Calculated properties

* TaNbCrRu(1 1 0) surface (P4mm), 10.9 Å film: HSE06 (remark: doubtful: it includes the strain energy of another functional's geometry) surface formation energy 3.23 J/m²